rev-vdW-DF2 run on clean Ir(111), band of the antisymmetric deformation of CH3 bonded to Ir (2 modes per cell) at the reacting site before the step Me* + H* → CH4 (earlier: CH4 dissociates at a bond to H), supercell cross-section 1.0 nm² (remark: not checked against measurements) finished: infrared intensity (per cell, field normal to the surface) = 0.0 km/mol
PBEsol ΔSCF on HSE06 geometries run on orthorhombic Hf0.5Zr0.5O2(100) slab supported on non-crystalline SiO2, O atom (bonded to 1 H at 0.98 Å, 1 Si at 1.64 Å and 1 Hf at 2.30 Å; bonded to the added H; 0.7 Å into the amorphous SiO2 from the interface) at an O vacancy with added H (charge +3; 1.4 Å into the amorphous SiO2 from the interface) in a stack (remark: atoms' shifts narrowly missed their lab check; one small model of the interface; the alloy is an ordered stand-in; includes a wider rearrangement of the stack; atoms move off their sites; the passivant doesn't stay bonded at the defect) finished: core-level O 1s binding-energy shift (relative to the same atom without the defect) = 3.27 eV, initial-state part of the O 1s shift (relative to the same atom without the defect) = 2.66 eV, final-state (screening) part of the O 1s shift (relative to the same atom without the defect) = 0.61 eV
PBEsol on HSE06 geometries run on HfSiO4 (I41/amd), La on Hf's site next to P on Si's site, charge +1, spin 1/2, about C2v symmetry, nucleus: Si with 4 O at 1.61 to 1.62 Å, 1.62 Å from the atom with the most spin (remark: not a gapped ground state in this method) finished: net spin on the atom (in its Voronoi cell) = -0.004 electrons
RPBE ΔSCF on r²SCAN+rVV10 geometries run on clean Cu(100), O atom (in C6H5CoO; bonded to C, and to Cu of the surface) of the adsorbed product of the step CoCp(CO)2 → Co(C5H5)(CO)* + CO*, adsorbed at a surface density of 0.99 × 10¹⁴ per cm² (remark: not checked against measurements; the product may have lower forms) finished: core-level O 1s binding-energy shift (relative to O bonded to C in gaseous CoCp(CO)2, after adding the adsorbate-free surface's work function) = -3.06 eV
rev-vdW-DF2//r²SCAN+rVV10 run on initially bare Ru(10-10), after adsorbing 6.5 I per nm², reaction HI(g) → I(surface) + 1/2 H2(g), 0.92 nm² cell (remark: r2SCAN+rVV10 missed its lab check; its electronic state is in doubt; r2SCAN+rVV10's magnetism here may be an artefact) finished: mean reaction energy (from zero up to this coverage) = -2.28 eV
DFT-HSE06 run on N_O defect in a-Ga-Zn-O (Ga/Zn = 2/1) (remark: a learned potential made the glass; not checked against measurements, and a related check on crystals missed; a single hole may be bound too weakly) finished: standard deviation over sites of the effective correlation energy U = 0.51 eV
HSE06 on r²SCAN geometries run on a-InZnO (In:Zn = 1:1), Zn atom (bonded to 3 O; to 4 O without the defect; 1.42 Å from the defect) at an O vacancy (charge 0; the missing O was bonded to 1 In and 2 Zn; nearest metals Zn at 1.4 Å, Zn at 1.7 Å, In at 1.9 Å, Zn at 3.4 Å and Zn at 3.5 Å) (remark: such values missed their lab check; a learned potential made the glass; the sign means little, as η is near 1) finished: quadrupole coupling C_Q of ⁶⁷Zn = -16.2 MHz
DFT-HSE06 run on polar orthorhombic Pca21 phase of ZrO2 codoped with nitrogen on 1.56% and chlorine on 1.56% of the anion sites, no external stress, supercell composition Zr32O62NCl (remark: not checked against measurements) finished: theoretical band gap (counting any defect levels) = 5.19 eV
PBEsol ΔSCF on r²SCAN+rVV10 geometries run on α-cristobalite SiO2(101) with 4.9 single silanols per nm², O atom (in C2H3Cl2HfO2; bonded to C and Hf; one of 2 alike) of the adsorbed product of the step O-HfCl3* + AcOH → O-HfCl2(OAc)* + HCl (earlier: HfCl4 binds at O-H and loses Cl as HCl), coverage 0.61 per nm² (remark: its lab check passed, but had no case like this; the product may have lower forms) finished: core-level O 1s binding energy (from the vacuum level of the adsorbate-free surface, calibrated to one measured line) = 538.20 eV, core-level O 1s binding-energy shift (relative to the substrate's own line) = 0.26 eV
r²SCAN molecular dynamics run on two-dimensional WSe2 monolayer, one impact of a neutral 5 eV H atom, perpendicular impact, aimed 0.51 Å laterally from a surface Se at the very top and 1.48 Å from a W atom 1.7 Å beneath the top, 0 K slab (remark: one trajectory, not a mean) finished: greatest depth of the H (below the host's highest atom, negative above it) = -0.86 Å, closest approach of the projectile to any Se atom = 1.08 Å, closest approach of the projectile to any W atom = 2.84 Å, greatest recoil energy of any of the slab's Se atoms = 0.13 eV, greatest recoil energy of any of the slab's W atoms = 0.02 eV
rev-vdW-DF2 run on adsorbed MoO2Br2 on Si-terminated Mo3Si(110) carrying 14.8 pre-adsorbed H per nm², cell cross-section 1.35 nm^2 (remark: the layer rearranges into a higher form than its reference, and a lower one may exist) finished: Mo-O bond length within the adsorbate = 2.05 Å
RPBE//rev-vdW-DF2 run on AlH3(N(CH3)3) adsorbed on Al/Rh-terminated RhAl(110) precovered with 11.9 F per nm², cell cross-section 1.01 nm^2 (remark: the same calculation in rev-vdW-DF2 missed its lab check on clean surfaces; the surface itself rearranges; the layer rearranges into a lower form than its reference; an adsorbed state may be short-lived; it may split as it lands; the layer has a lower arrangement that the search missed; may include a further rebuilding of the surface) finished: adsorption energy (negative if bound) = -3.04 eV